{"formula": "Ce2Pt6Al", "sg": "P-3m1, #164", "xc": "r2SCAN meta-GGA", "density [g/cm³]": 14.75, "ΔE vs. competing phases [meV/atom]": -19, "atomisation energy per atom [eV atom⁻¹]": 6.18, "density of states at the Fermi energy [per eV per atom]": 0.86}
{"formula": "In5Bi2Te", "sg": "Cm, #8", "xc": "r²SCAN+rVV10, from the Fermi surface", "mean free-carrier plasma frequency ωpl [eV]": 5.44}
{"formula": "Ag2InGaO4", "sg": "P-3m1, #164", "xc": "r2SCAN meta-GGA", "r2SCAN Boltzmann-transport lattice thermal conductivity κl along the best-conducting direction at 300 K [W/(m K)]": 17.65}
{"formula": "tin(II) chloride fluoride (SnClF)", "sg": "Pnma, #62", "xc": "BSE on r²SCAN", "linear dichroism at the Cl 1s absorption edge [Mb]": 0.25, "E_CBM − E_peak for the first Cl K-edge XANES peak (BSE) [eV]": 0.4}
{"formula": "MgAl2GeN4", "sg": "I-42m", "xc": "r²SCAN with the gap of HSE06, with independent particles", "largest principal refractive index at 450 nm": 2.16}
{"formula": "AgHgS", "sg": "C2/m, #12", "xc": "HSE06 hybrid DFT", "calculated smallest direct band-gap energy Eg,dir [eV]": 2.02, "calculated fundamental gap including spin–orbit effects [eV]": 1.84}
{"formula": "TaBSe", "sg": "P-3m1, #164", "xc": "r²SCAN+rVV10", "bulk modulus B0 [GPa]": 77}
{"formula": "MgZn7O8", "sg": "P3m1", "xc": "r²SCAN+rVV10", "total magnetic moment per atom [μ_B/atom]": 0.00}